Computed values

## rocksalt lutetium nitride
r²SCAN results
root-mean-square displacement of Lu along one axis at 298 K: 0.055 Å
root-mean-square displacement of N along one axis at 298 K: 0.064 Å

## NaHSeO4 (sodium hydrogen selenate) (space group P2_1/c, No. 14)
r²SCAN results
root-mean-square displacement of Na along one axis at 298 K: 0.135 Å
root-mean-square displacement of H along one axis at 298 K: 0.177 Å
root-mean-square displacement of Se along one axis at 298 K: 0.110 Å
root-mean-square displacement of O along one axis at 298 K: 0.141 Å

## CoPTi (space group Pnma, No. 62)
r²SCAN results
root-mean-square displacement of Ti along one axis at 298 K: 0.057 Å
root-mean-square displacement of Co along one axis at 298 K: 0.057 Å
root-mean-square displacement of P along one axis at 298 K: 0.056 Å

## PdSnTm (space group P-62m, No. 189)
r²SCAN results
root-mean-square displacement of Tm along one axis at 298 K: 0.085 Å
root-mean-square displacement of Pd along one axis at 298 K: 0.089 Å
root-mean-square displacement of Sn along one axis at 298 K: 0.079 Å